Q: What does HISS give for Lu2MnCo2 (Immm)?
A: The net magnetic moment μ is 1.43 μB per atom.

Q: What does GGA-PBEsol give for EuRhGa (P4/nmm)?
A: The net magnetic moment μ is 2.35 μB per atom.

Q: What does r2SCAN+SOC give for rhombohedral Ba2OsBiO6 (R-3) (at 1.5 GPa) (remark: not the ground state)?
A: The net magnetic moment μ is 0.29 μB per atom.

Task: estimate the M06-SX result for tetragonal K2FeGeTe4 (I-42m) (+1% uniaxial strain along [001]) (remark: doubtful: the cell isn't fully relaxed).
Answer: net magnetic moment μ 0.50 μB per atom

Task: estimate the HSE result for tetragonal TiRhAl2 (I4/mmm) (at 4.5 GPa).
Answer: net magnetic moment μ 0.31 μB per atom

Q: What does AM05 give for tetragonal MnWV4 (I-4m2)?
A: The net magnetic moment μ is 0.29 μB per atom.

Task: estimate the LDA result for tetragonal Pb2Fe2OS2F2 (I4/mmm) (at 2 GPa).
Answer: net magnetic moment μ 0.88 μB per atom

Task: estimate the HSE result for rhombohedral InFeB2O6 (R-3) (+2% uniaxial strain along [11-20]) (remark: not the ground state).
Answer: net magnetic moment μ 0.50 μB per atom

Q: What does MGGAC give for trigonal Hf2VSe4Te2 (P3m1) (on the lattice of Hf2SnSe4Te2)?
A: The net magnetic moment μ is 0.14 μB per atom.

Q: What does GGA-PBEsol give for monoclinic Ir2Cu2Ni (C2/m) (remark: doubtful: it relaxed to a cell whose proportions differ from the given one's by over 8%)?
A: The net magnetic moment μ is 0.03 μB per atom.

Task: estimate the AM05 result for hexagonal LuNiGa (P-6m2) (on the lattice of LaNiGa).
Answer: net magnetic moment μ 0.00 μB per atom

Q: What does HSE give for B2 NiMn (Pm-3m) (+3% uniaxial strain along [001])?
A: The net magnetic moment μ is 2.50 μB per atom.